First-principles data

DFT-PBEsol predicts that HfZr3WC5 (R3m, No. 160) has a DOS within ~0.4 eV of EF of 0.241 states/eV per atom.
DFT-r2SCAN predicts that a neutral Ca vacancy (VCa) in Ca2Ag3Ga4Al (P-4m2, No. 115) (periodic cell with 30 atoms) has an average outward breathing displacement of the defect's nearest neighbours of -0.003 Å and a maximum displacement of a host atom from its unrelaxed position of 0.108 Å.
PET-OMAD-S (machine-learned potential) gives a neutral Al vacancy (VAl) in LuAlSi (Cmcm, No. 63) (relative to the pure elements, supercell of 36 atoms) a defect formation enthalpy ΔHf of 1.31 eV.
DFT-PBEsol gives W at the Cr position (WCr) in Ba3Cr2O8 (R-3m, No. 166) (1/4 substitution) (remark: doubtful) a substitution energy of -0.33 eV.
DFT-PBEsol predicts that a neutral C-on-S antisite in Hf4C3S (P63/mmc) (48-atom cell) has a DOS within ~0.4 eV of EF of 0.191 states/eV per atom.
DFT-r2SCAN gives Rb2WClI3Br2 (Cm, No. 8) a formation energy from the elements of -1.16 eV atom⁻¹.
DFT-HSE06 predicts that As at the Si position (AsSi) (9-fold site) in Nb5Si3 (Fmmm, No. 69) (1/12 substitution) has a DOS within ~0.4 eV of EF of 0.355 states/eV per atom.
DFT-PBEsol gives the SrReF6(110) surface (Fm-3m, No. 225) (9.2 Å slab) a work function of 4.18 eV.